Calculations on an In atom (bonded to 6 O at 2.10 to 2.63 Å) in amorphous 3:2:1 indium-gallium-zinc oxide (quenched structure 3, no defects) with r²SCAN with semicore states (remark: such values missed their lab check, which had only other elements; a learned potential made the glass) yield a nuclear quadrupole interaction constant C_Q(¹¹⁵In) of 297 MHz.